Simulation summary

Ni2AgIn2 (P-3m1), (0001) surface plane, 10.4 Å thick
functional: DFT-r2SCAN
mean distance to the nearest neighbour: 2.578 Å
distance between the film's outermost nuclei: 8.982 Å
shortest distance between two atoms: 2.535 Å

Fe4Pd4Ni5 (I4/m)
functional: AM05
density of states within about 0.4 eV of the Fermi level: 0.868 states/eV per atom
spin polarisation near the Fermi level: -60.24 %
largest spin moment on one atom: 2.871 μB